DFT results

With DD-PBE0 on HSE06 geometries, we obtain for a Sr–N defect pair (Sr_{Hf}–N_{O}) in polar orthorhombic hafnium(IV) oxide (No. 29) (charge 0, spin 1/2, on the O site with 3 Hf at a mean 2.10 Å, about C1 symmetry, nucleus: Hf with 6 O at 1.99 to 2.25 Å and 1 N at 2.16 Å, 2.16 Å from the atom with the most spin) (remark: the electron may be partly the host's own) a spin-up minus spin-down electron count in the atom's Voronoi cell of -0.009 electrons.
With DD-PBE0 on HSE06 geometries, we obtain for vanadium incorporated on the Si sublattice adjacent to P incorporated on the Si sublattice in 4H-carborundum (No. 186) (4H polytype, charge 0, spin 1, on the quasi-cubic site of Si and the quasi-cubic site of Si, about C1 symmetry, nucleus: Si with 4 C at 1.85 to 1.90 Å, 3.09 Å from the atom with the most spin) a spin-up minus spin-down electron count in the atom's Voronoi cell of 0.010 electrons.